| compound | space group | system | theory | remark | result |
|---|---|---|---|---|---|
| BaFe$_2$PAs | I4mm | (100)-oriented surface, 3.9 Å thick film | DFT-PBE | doubtful | mean NN distance 2.417 Å; film thickness t from the outermost nuclear positions 3.242 Å; minimum interatomic distance 2.122 Å |
| tungstenite (WS$_2$) | P6$_3$/mmc | 2D sheet, 4 layers thick | rev-vdW-DF2 | - | mean NN distance 2.417 Å; thickness d from the bottommost to the topmost atom 21.81 Å; mean interlayer distance 6.219 Å |
| monoclinic NiP$_2$ | - | (001)-oriented surface, 9.7 Å thick film | DFT (r2SCAN) | - | mean NN distance 2.178 Å; film thickness t from the outermost nuclear positions 8.526 Å; minimum interatomic distance 2.138 Å |
| YLuO$_3$ | P$\bar{3}$m1 | (11$\bar{2}$0)-oriented surface, 7.2 Å thick film | DFT-PBE | - | mean NN distance 2.140 Å; film thickness t from the outermost nuclear positions 5.819 Å; minimum interatomic distance 2.045 Å |
| Al$_2$TeSe | R3m | 2D sheet, 2 layers thick | PBE+D3(BJ) | - | mean NN distance 2.550 Å; thickness d from the bottommost to the topmost atom 13.32 Å; mean interlayer distance 8.309 Å |
| Sr$_2$ScVO$_6$ | I4/m | (100)-oriented surface, 5.5 Å thick film | DFT-PBEsol | - | mean NN distance 1.931 Å; film thickness t from the outermost nuclear positions 4.906 Å; minimum interatomic distance 1.693 Å |
| ZnPtAs$_2$ | R3m | (11$\bar{2}$0)-oriented surface, 4.0 Å thick film | DFT-PBEsol | - | mean NN distance 2.395 Å; film thickness t from the outermost nuclear positions 3.213 Å; minimum interatomic distance 2.392 Å |
| CdGeBr$_6$ | R3 | 2D sheet, 3 layers thick | r2SCAN+D3(BJ) | - | mean NN distance 2.532 Å; thickness d from the bottommost to the topmost atom 15.25 Å; mean interlayer distance 6.145 Å |
| B2 CsCl | - | (110)-oriented surface, 14.4 Å thick film | DFT-PBEsol | - | mean NN distance 3.489 Å; film thickness t from the outermost nuclear positions 11.44 Å; minimum interatomic distance 3.478 Å |
| Mg$_2$HgZnSe$_4$ | Cm | (010)-oriented surface, 10.5 Å thick film | DFT-PBEsol | - | mean NN distance 2.489 Å; film thickness t from the outermost nuclear positions 8.907 Å; minimum interatomic distance 2.371 Å |
| HfZrN2 | P-6m2 | (11-20) surface, 7.9 Å film | DFT-PBE | - | mean NN distance 2.171 Å; film thickness t from the outermost nuclear positions 6.331 Å; minimum interatomic distance 2.070 Å |
| Ag$_5$In$_3$ | P$\bar{3}$m1 | (11$\bar{2}$0)-oriented surface, 7.8 Å thick film | DFT-PBE | - | mean NN distance 2.890 Å; film thickness t from the outermost nuclear positions 6.830 Å; minimum interatomic distance 2.757 Å |